Computed values

NiCo2Te4 in I4_1/amd, neutral Ni interstitial, 28-atom simulation cell
functional: r2SCAN meta-GGA
largest shift of a host atom: 0.170 Å

Hg2Zn4STe5 in Cm, neutral Hg-on-Zn antisite defect (site 4 of 4), 36-atom simulation cell
functional: r2SCAN meta-GGA
largest shift of a host atom: 0.176 Å

Pd6CuGa in P4/mmm, neutral C interstitial, 32-atom simulation cell
functional: r2SCAN meta-GGA
largest shift of a host atom: 0.365 Å

RbAg3Se2 in P-3m1, neutral Ag interstitial, 36-atom simulation cell
functional: r2SCAN meta-GGA
largest shift of a host atom: 2.599 Å